Calculated properties

* AgAuB4C4 [P2/m]: DFT (PBE) average distance from the Au site to its 2 nearest neighbors 2.194 Å
* HfZrGe2Se8 [P2]: DFT (PBE) E_form -0.6 eV per atom